Simulation summary

1. Hf2GeN2O3 in Cmc21: r²SCAN+rVV10 theoretical energy gap 2.48 eV
2. ZrHf3Si4Se2S2 in I4mm: DFT (PBEsol) average volume per atom 17.0 Å³ per atom
3. gamma-gallium(II) selenide in R3m, neutral Va_Ga (site 1 of 2), Ga-rich environment, 28 atoms per supercell: vdW-DF-C09 (remark: doubtful: it includes the strain energy of another functional's geometry) formation energy E_f 2.42 eV
4. TaMo2CuAl7 in Cm, neutral Al vacancy (next to 7 Al, 3 Mo and 2 Ta), 33-atom cell: DFT (PBEsol) average nearest-neighbor outward relaxation at the defect site -0.044 Å, maximum host-atom displacement 0.179 Å